First-principles data

HSE06 predicts that monoclinic Ti₅Se₈ [C2/m] (remark: doubtful: the k-mesh, or the interpolation on it, may be too coarse) has a density of states within about 0.4 eV of the Fermi energy of 0.420 states/eV per atom.

HISS gives a Hf-on-Y substitution in tetragonal MgY₂Sn₉ [P4/mmm] (1 out of 4) a density of states within about 0.4 eV of the Fermi energy of 0.381 states/eV per atom.

AM05 predicts that monoclinic Ni₂Pd₂Au₃In₂ [Cm] has a density of states within about 0.4 eV of the Fermi energy of 0.587 states/eV per atom.

r2SCAN gives an Al-on-Mg substitution in rhombohedral BaMg₂Au₄Zn [R-3m] (x_Al = 25%) a density of states within about 0.4 eV of the Fermi energy of 0.364 states/eV per atom.